Calculated properties

At the r2SCAN+rVV10 level, Ni_3 on Si(111):CH₃, one CH₃ per outermost Si atom (lowest-energy geometry found, no chemical reaction with the support) (remark: this method missed its lab check; an atom lies within the surface; may include a change of the surface itself; the flat form isn't level) shows an E_(N−1) + E_1 − E_N (adsorbed clusters and isolated adatom) of 1.92 eV.